Computed values

Calculations on tetragonal titanium dioxide (No. 137) (fixed HfO2 cell) with DFT (PBEsol) yield a lowest optical-branch frequency at the BZ center (negative for an imaginary mode) of -124.1 1/cm.